First-principles data

We ran PBE on MgZnPI in No. 156 and found that its volume is 29.4 A^3/atom.
We ran PET-OMAD-S (machine-learned potential) on GeSiC₂ in No. 156 and found that its volume is 11.1 A^3/atom.
When SiGe in No. 8 (uniaxial strain ∥ [100]: +1.5%) is calculated with PET-OMat-S (machine-learned potential), the volume is 23.9 A^3/atom.
When D03 Cu3Al in Fm-3m (at 12 GPa) is calculated with PBEsol, the volume is 11.2 A^3/atom.
When HfSeTe in No. 156 is calculated with PBE+D3(BJ), the volume is 26.5 A^3/atom.
We ran PET-OMat-S (machine-learned potential) on HfZr₂N₃ in No. 164 (uniaxial strain ∥ [112̄0]: -0.5%) and found that its volume is 12.0 A^3/atom.
We ran MACE-MPA-0 (machine-learned potential) on CuBSi in No. 194 and found that its volume is 11.8 A^3/atom.
When YInN₂ in No. 129 (+1.5% (001) biaxial strain) is calculated with MACE-MPA-0+D3(BJ) (machine-learned potential), the volume is 14.0 A^3/atom.